{"formula": "gaseous AsOCl3⁻", "case": "doublet, anion of: trichlorooxoarsenic", "xc": "ωB97X-D3(BJ)", "As partial atomic charge (Hirshfeld) [e]": 0.35, "O partial atomic charge (Hirshfeld) [e]": -0.46, "lowest net atomic charge on Cl from Hirshfeld population analysis [e]": -0.33, "highest q_Hirshfeld among the Cl atoms [e]": -0.25, "net Hirshfeld spin population at the As site": 0.28, "net Hirshfeld spin population at the O site": 0.07}
{"formula": "the reaction TiI4* + AlI3* → AlI4* + TiI3* on Al-terminated γ-TiAl(110)", "xc": "harmonic transition-state theory on rev-vdW-DF2", "remark": "this method missed its lab check on barriers; close to its periodic image, so may depend on the cell's size; only an estimate, as no saddle converged; a reactant or product has no intact minimum", "lg(k_rev/s⁻¹) at 300 °C, site-normalised, unit coverages": 5.1}
{"formula": "gas-phase protolysis Cu(Me-amd) + CH3OH → Cu(CH3O) + HMe-amd", "case": "HMe-amd: N,N'-dimethylacetamidine, Me-amd: N,N'-dimethylacetamidinate", "xc": "ωB97X-D3(BJ)", "entropy change of the reaction at 298 K and 1 bar [J/(mol K)]": 12.7, "ZPE correction to ΔH_rxn [kJ mol⁻¹]": 2.2}
{"formula": "amorphous SiO2 film surface with an areal OH density of 4.1/nm²", "case": "reaction Mo(CO)6 → Mo(CO)5* + CO at a full inhibitor layer of butanoic acid (bound by nPrCOOH + OH* → C4H7O2* + H2O; 3.4 per nm²), less one molecule per cell,, 1.45 nm² cell", "xc": "HSE06-D3(BJ)//r²SCAN+rVV10", "remark": "not checked against measurements; one patch of a glass that a learned potential made; the slab has a lower form", "ΔE_TS (vs. separated reactants) [eV]": 0.59, "E_TS − E_IS, with the adsorbed state as initial state (IS) [eV]": 1.35, "ΔE_TS = E_TS(with inhibitor) − E_TS(without inhibitor), best site on each surface [eV]": 0.34, "final-state energy with products adsorbed, relative to reactants at infinite separation [eV]": -0.07, "reaction energy from the separated reactants to the separated products [eV]": 0.07}
{"formula": "bare (100) face of TiN", "case": "surface Ti atom (bonded to 5 N, and to N of the adsorbate; level with the adsorbate-free surface's top heavy atom; one of 3 alike) beside intact adsorbed ZrCp(NMe2)3, coverage 0.86 per nm²", "xc": "r²SCAN ΔSCF on r²SCAN+rVV10 geometries", "remark": "its lab check passed, but had no case like this", "titanium 2p3/2 core-electron binding energy shift (ΔCEBE) from the same level in the substrate [eV]": 0.20, "initial-state Ti 2p3/2 chemical shift referenced to the substrate signal [eV]": 0.28, "final-state contribution to the Ti 2p3/2 core-level shift relative to the substrate peak [eV]": -0.08}
{"formula": "Al7BN8", "sg": "Cm, monoclinic", "case": "Mo atom occupying an Al lattice site (Mo_Al), an ordered alloy, on the 4b site with 4 N neighbours at a mean 1.90 Å", "xc": "DD-RSH-CAM", "remark": "less sure for a partly filled d or f shell", "acceptor ionization energy (0/-) [eV]": 4.25, "(0/-) defect level below the bottom of the conduction band [eV]": 1.66, "(-/2-) defect level above the top of the valence band [eV]": 4.61, "(-/2-) defect level below the bottom of the conduction band [eV]": 1.30}
{"formula": "free pair of neutral rubidium and rhenium atoms", "case": "lowest electronic state found, spin-unrestricted", "xc": "scalar-relativistic Hartree-Fock", "remark": "unlike r2SCAN's", "net number of unpaired electrons at 1.6 Å": 2, "net number of unpaired electrons at 1.8 Å": 4, "net number of unpaired electrons at 2 Å": 4, "net number of unpaired electrons at 2.6 Å": 6, "net number of unpaired electrons at 2.8 Å": 6, "net number of unpaired electrons at 3 Å": 6}
{"formula": "gaseous Ta(CH2Ph)Cl4", "case": "name: (benzyl)tetrachlorotantalum", "xc": "ωB97M-V without VV10//ωB97X-D3(BJ)", "permanent dipole moment [D]": 3.41}
{"formula": "ZrCp(NMe2)3 adsorbed on Si(100)-(2×1), with one NH2 and one H on each dimer, and every NH2 on the same side of the row", "case": "coverage 0.85 per nm², intact", "xc": "r²SCAN+rVV10", "remark": "not checked against measurements", "E_slab+ads − E_slab − E_ads,free [eV]": -0.77}
{"formula": "isolated slab with 5 metal-atom layers built from bulk ferroelectric Pca21 HfO2 in the (111) orientation", "case": "polar axis c, with 1 HF taken up on each face per 45 Å² cell", "xc": "r²SCAN+rVV10", "remark": "not checked against measurements", "interlayer spacing between cation layers 1 and 2 (numbered from the positively polarized surface) [angstrom]": 2.949, "interlayer spacing between cation layers 2 and 3 (numbered from the positively polarized surface) [angstrom]": 2.961, "interlayer spacing between cation layers 3 and 4 (numbered from the positively polarized surface) [angstrom]": 2.967, "interlayer spacing between cation layers 4 and 5 (numbered from the positively polarized surface) [angstrom]": 2.947}
{"formula": "zincblende indium monophosphide", "sg": "F-43m, cubic", "case": "Mo atom occupying an In lattice site (Mo_In), charge +1, 2 unpaired electrons, no free-carrier scattering", "xc": "r²SCAN + T-matrix and Boltzmann transport", "remark": "this method missed its lab check on dopants that give free carriers; the defect's scattering is probably a little low; leaves out scattering by the defect's spin or reorientation", "defect concentration giving Δκ_L/κ_L,0 = −10% at 300 K [per cm³]": 1e+19, "defect concentration giving Δκ_L/κ_L,0 = −50% at 300 K [per cm³]": 1.5e+20}
{"formula": "pristine Mo(110)", "case": "reaction MoO2Cl2 → MoO2Cl2* (between the inhibitors) at a full inhibitor layer of C6H6 (bound by C6H6 → C6H5* + ½ H2; 2.6 per nm²), 1.54 nm² cell", "xc": "optB88-vdW//r²SCAN+rVV10", "remark": "not checked against measurements; the inhibitors move aside, over an unknown barrier", "final-state energy with products adsorbed, relative to reactants at infinite separation [eV]": -1.89}
{"formula": "gaseous Co(tfac)3", "case": "tfac: trifluoroacetylacetonato", "xc": "ωB97M-V//PBE0-D3(BJ)", "spin multiplicity of the lowest-energy spin state": 1}
{"formula": "melt-quenched amorphous InGaZnO4 (quench rate 3 K/ps)", "case": "Ga atom (bonded to 4 O; to 5 O without the defect; 2.13 Å from the defect) at an O vacancy holding one H (charge +1; as H on metal; the missing O was bonded to 2 Ga and 1 Zn; nearest metals Ga at 1.7 Å, Zn at 1.8 Å, Ga at 2.1 Å, Zn at 3.6 Å and In at 3.6 Å)", "xc": "LAK on r²SCAN geometries", "remark": "such values missed their lab check; a learned potential made the glass; includes a lasting rearrangement of the glass", "⁷¹Ga NMR quadrupolar coupling parameter C_Q [MHz]": -21.7}
{"formula": "Ti2AlN", "sg": "P63/mmc", "case": "interstitial Cu", "xc": "r²SCAN", "remark": "not checked against measurements", "solution energy of Cu relative to bulk Cu [eV]": 1.11}
{"formula": "amorphous Al2O3 film surface with an areal OH density of 7.2/nm²", "case": "reaction O-H* + MoO2Cl2 → O-MoO2Cl* + HCl at a full inhibitor layer of bis(dimethylamino)dimethylsilane (bound by SiMe2(NMe2)2 + H* → SiC4H12N* + C2H7N; 1.8 per nm²), 1.11 nm² cell, gas at 10 Pa", "xc": "transition-state theory on r²SCAN+rVV10", "remark": "not checked against measurements; one patch of a glass that a learned potential made; the slab has a lower form; with estimated vibrations", "Arrhenius activation energy at 400 °C, relative to the adsorbed state [eV]": 1.18, "lg(A/s⁻¹) for the forward reaction of the adsorbed reactant, T = 400 °C": 13.2, "log10 of the surface reaction rate constant relative to the adsorbed state, k in s⁻¹, T = 400 °C": 4.4, "log10(k_rev/s⁻¹) at 400 °C": 8.7, "log10 of the reaction probability at 400 °C": -2.2}